First-principles data

r²SCAN gives InPdAgF6 (P42nm, #102) a mean Bader charge (Ag) of 0.83 e, a mean Bader charge (Pd) of 1.35 e, a mean Bader charge (In) of 2.20 e and a mean Bader charge (F) of -0.73 e. r2SCAN+rVV10 gives C10H7BrN2 (P21/c, #14) a mean Bader charge (C) of 0.18 e, a mean Bader charge (H) of 0.15 e, a mean Bader charge (N) of -1.34 e and a mean Bader charge (Br) of -0.11 e. r2SCAN+rVV10 predicts that NiBSe3 (C2/m, #12) has a mean Bader charge (Ni) of 0.52 e, a mean Bader charge (B) of 0.62 e and a mean Bader charge (Se) of -0.38 e. r2SCAN+U gives Na3CrP2O8 (C2/m, #12) a mean Bader charge (Na) of 0.89 e, a mean Bader charge (Cr) of 1.98 e, a mean Bader charge (P) of 3.86 e and a mean Bader charge (O) of -1.55 e. r2SCAN+rVV10 predicts that AcLiFr2Cl6 (Fm-3m, #225) has a mean Bader charge (Fr) of 0.88 e, a mean Bader charge (Li) of 0.92 e, a mean Bader charge (Ac) of 2.22 e and a mean Bader charge (Cl) of -0.82 e. r2SCAN+rVV10 predicts that YbRbS2 (R-3m, #166) has a mean Bader charge (Rb) of 0.80 e, a mean Bader charge (Yb) of 1.88 e and a mean Bader charge (S) of -1.34 e. r²SCAN gives Au2Pd7Ta3 (I4/mmm, #139) a mean Bader charge (Ta) of 1.60 e, a mean Bader charge (Pd) of -0.47 e and a mean Bader charge (Au) of -0.77 e. r²SCAN predicts that AuF3 (R-3c, #167) has a mean Bader charge (Au) of 1.68 e and a mean Bader charge (F) of -0.56 e. r2SCAN+rVV10 gives C9H20ClO3PV (P-1) a mean Bader charge (V) of 2.03 e, a mean Bader charge (H) of 0.04 e, a mean Bader charge (C) of -0.16 e, a mean Bader charge (P) of 2.90 e, a mean Bader charge (O) of -1.17 e and a mean Bader charge (Cl) of -0.67 e. r²SCAN predicts that Ga2InNi5 (I4/mmm, #139) has a mean Bader charge (Ni) of -0.24 e, a mean Bader charge (In) of 0.52 e and a mean Bader charge (Ga) of 0.34 e. r²SCAN gives Zn5Ag5Mg2 (C2/m, #12) a mean Bader charge (Mg) of 1.58 e, a mean Bader charge (Ag) of -0.64 e and a mean Bader charge (Zn) of 0.01 e. r²SCAN predicts that AgS (Cmcm, #63) has a mean Bader charge (Ag) of 0.44 e and a mean Bader charge (S) of -0.44 e. r2SCAN+rVV10 gives VSbS3 (Pnma, #62) a mean Bader charge (V) of 1.50 e, a mean Bader charge (Sb) of 1.28 e and a mean Bader charge (S) of -0.93 e. r²SCAN predicts that Ca2GaNbO6 (P21/c) has a mean Bader charge (Ca) of 1.61 e, a mean Bader charge (Ga) of 2.03 e, a mean Bader charge (Nb) of 2.84 e and a mean Bader charge (O) of -1.35 e. r2SCAN+rVV10 gives NbAgTe2 (Cm, #8) a mean Bader charge (Ag) of 0.20 e, a mean Bader charge (Nb) of 1.02 e and a mean Bader charge (Te) of -0.61 e. r²SCAN gives ZnZr4Sc (C2/c, #15) a mean Bader charge (Sc) of 1.15 e, a mean Bader charge (Zr) of 0.10 e and a mean Bader charge (Zn) of -1.53 e. r²SCAN predicts that Ru2InO6 (P-3m1, #164) has a mean Bader charge (In) of 2.03 e, a mean Bader charge (Ru) of 1.90 e and a mean Bader charge (O) of -0.97 e. r²SCAN gives GaNi2Mg (P4/mmm, #123) a mean Bader charge (Mg) of 1.57 e, a mean Bader charge (Ni) of -0.90 e and a mean Bader charge (Ga) of 0.24 e. r²SCAN predicts that Re2PuSiC (Cmcm, #63) has a mean Bader charge (Pu) of 1.57 e, a mean Bader charge (Re) of -0.04 e, a mean Bader charge (Si) of -0.10 e and a mean Bader charge (C) of -1.38 e. r2SCAN+rVV10 predicts that NbFr2At6 (I4/mmm, #139) has a mean Bader charge (Fr) of 0.81 e, a mean Bader charge (Nb) of 1.49 e and a mean Bader charge (At) of -0.52 e. r²SCAN predicts that SrC2 (C2/m) has a mean Bader charge (Sr) of 1.59 e and a mean Bader charge (C) of -0.80 e. r2SCAN+rVV10 predicts that Ba2InTaS6 (P21/c) has a mean Bader charge (Ba) of 1.52 e, a mean Bader charge (In) of 1.48 e, a mean Bader charge (Ta) of 2.24 e and a mean Bader charge (S) of -1.13 e. r²SCAN gives WTa (P4/nmm, #129) a mean Bader charge (Ta) of 0.38 e and a mean Bader charge (W) of -0.38 e. r²SCAN predicts that UCrB4 (Pbam) has a mean Bader charge (U) of 1.66 e, a mean Bader charge (Cr) of 0.87 e and a mean Bader charge (B) of -0.63 e. r²SCAN gives AlAuMg (P-62m, #189) a mean Bader charge (Mg) of 1.61 e, a mean Bader charge (Au) of -3.13 e and a mean Bader charge (Al) of 1.52 e. r²SCAN gives Am4Al6PoO12 (I-43m, #217) a mean Bader charge (Al) of 2.57 e, a mean Bader charge (Am) of 1.53 e, a mean Bader charge (Po) of -1.31 e and a mean Bader charge (O) of -1.68 e. r2SCAN+rVV10 predicts that Ga3In9Bi4S24 (Pm, #6) has a mean Bader charge (Bi) of 1.36 e, a mean Bader charge (In) of 1.43 e, a mean Bader charge (Ga) of 1.32 e and a mean Bader charge (S) of -0.93 e. r²SCAN gives Li2SrP2O7 (R32) a mean Bader charge (Li) of 0.91 e, a mean Bader charge (Sr) of 1.71 e, a mean Bader charge (P) of 3.89 e and a mean Bader charge (O) of -1.62 e. r2SCAN+rVV10 gives C19H14N2O4 (P-1, #2) a mean Bader charge (C) of 0.27 e, a mean Bader charge (H) of 0.16 e, a mean Bader charge (O) of -1.17 e and a mean Bader charge (N) of -1.31 e. r²SCAN predicts that double perovskite ErBa2SbO6 has a mean Bader charge (Ba) of 1.58 e, a mean Bader charge (Er) of 2.18 e, a mean Bader charge (Sb) of 3.05 e and a mean Bader charge (O) of -1.40 e. r2SCAN+rVV10 gives C26H10F2N4Se2 (P-1, #2) a mean Bader charge (C) of 0.17 e, a mean Bader charge (H) of 0.10 e, a mean Bader charge (N) of -1.23 e, a mean Bader charge (Se) of 0.45 e and a mean Bader charge (F) of -0.68 e. r2SCAN+rVV10 predicts that CeLa3K3Se8 (R-3m, #166) has a mean Bader charge (K) of 0.81 e, a mean Bader charge (La) of 1.86 e, a mean Bader charge (Ce) of 1.86 e and a mean Bader charge (Se) of -1.23 e.